## Pb$_7$S$_3$Se$_4$ (#160)
PET-OMAD-S (machine-learned potential) results
bulk modulus: 50 GPa